First-principles data

transition-state theory on optB88-vdW//r2SCAN+rVV10 (no better than guessing on published processes) predicts that the initial uptake of MoCl5 after the inhibitor pivalic acid (100 Pa; a layer with a one-molecule gap in each cell wherever it stays) on bare Mo(110) versus amorphous Si3N4 with 4.3 NH2 and 4.3 NH per nm² (precursor at 10 Pa) (remark: r2SCAN+rVV10 missed its lab check on sticking probabilities; first steps on ideal surfaces, not a film's selectivity; one patch of a glass that a learned potential made; the slab has a lower form; this approach missed its lab check on selectivity; uptake on Si3N4 is rough) has a decadic logarithm of the uptake rate ratio r(Mo(110))/r(Si3N4) at 250 °C of 0.7.